When FeNi3 (I4/mmm) is calculated with HSE03, the total magnetic moment per atom is 1.41 μ_B/atom. Measurements on Fe0.25Ni0.75 (Pm-3m) find a saturation moment per atom of 1.22 μB (single crystal, 300 K, atomically ordered, volume magnetization).
We ran r2SCAN+rVV10 on BaCoCu2 (R-3m) and found that its ΔHf is 0.17 eV per atom.